Calculated properties

O vacancy in the vicinity of the a-InGa3Zn2O8/a-HfO2 interface, site in the amorphous HfO2 film, 3.0 Å off interface 2, CN = 3 (Hf) by TASK (remark: one site in one model; shallow levels aren't counted; a lower structure may be missing) → stable charge q between the valence and conduction band edges of a-InGa3Zn2O8 2 e
near-interfacial H_i defect in an a-Al2O3/a-InGa3Zn2O8 stack, 4.0 Å inside a-InGa3Zn2O8 from interface 1, coordinated by 1 O (q = +1) or by 1 Ga and 1 Zn (q = -1) by r2SCAN (remark: one site in one model; shallow levels aren't counted) → stable charge q between the valence and conduction band edges of a-InGa3Zn2O8 1 e